{"formula": "Ba2ZrTiO6", "sg": "P4/mmm", "case": "1 + 1 superlattice", "xc": "MS-PBEl", "mean atomic volume [Å³ per atom]": 14.1}
{"formula": "CdHgSTe", "sg": "R3m, no. 160", "xc": "GGA-PBEsol", "mean atomic volume [Å³ per atom]": 29.6}
{"formula": "FeAgCl3I", "sg": "P1, no. 1", "xc": "DD-RSH-CAM", "maximum atom-resolved spin moment [μB]": 4.265}
{"formula": "Ni8FeCr", "sg": "P4/m, no. 83", "case": "(1+1) SL", "xc": "r2SCAN meta-GGA", "ΔH_f [eV per atom]": 0.01}